DFT results

one-shot HSE06 on r2SCAN+rVV10 orbitals and geometries run on freestanding HfO2 membrane with (112) faces and 8 cation layers, derived from the tetragonal P42/nmc polymorph, indexed on a 3.6 × 3.6 × 5.2 Å cell, with 1 × (O replaced by 2 Cl) on each face per 36 Å² cell (remark: this method missed its lab check; it may have no barrier to the lower form; only metastable; the k-mesh can miss a band edge) finished: ionisation energy from the bulk band edge (mean of both faces) = 10.27 eV
scalar-relativistic Hartree-Fock run on pair of neutral Nb and In atoms in vacuum, lowest electronic state found, spin-unrestricted (remark: unlike r2SCAN's) finished: number of spin-up minus spin-down electrons with the atoms 1.1 Å apart = 4, number of spin-up minus spin-down electrons with the atoms 1.2 Å apart = 4, number of spin-up minus spin-down electrons with the atoms 1.3 Å apart = 4, number of spin-up minus spin-down electrons with the atoms 1.4 Å apart = 4, number of spin-up minus spin-down electrons with the atoms 1.5 Å apart = 4, number of spin-up minus spin-down electrons with the atoms 1.8 Å apart = 6